First-principles data

compound & space group & system & functional & mean NN distance [Å] & slab thickness between the outermost nuclei [Å] & minimum distance between any two atoms [Å] \\
\hline
CrNbCN & R3m & (11-20) surface, 7.6 Å film & PBEsol & 1.920 & 6.169 & 1.762 \\
(100)-oriented In2Hg2Sr surface & #139 & 6.9 Å thin film & r²SCAN & 3.017 & 5.104 & 2.858 \\